Simulation summary

scalar-relativistic ωB97M-V gives an isolated pair of neutral Co and Sr atoms (lowest electronic state found, relative to the separate atoms) (remark: not checked against measurements) an interaction energy at a separation of 0.25 Å of 10458.6 eV, an interaction energy at a separation of 0.3 Å of 6892.7 eV, an interaction energy at a separation of 0.35 Å of 4565.7 eV, an interaction energy at a separation of 0.4 Å of 3160.1 eV, an interaction energy at a separation of 0.45 Å of 2271.2 eV and an interaction energy at a separation of 0.5 Å of 1659.5 eV.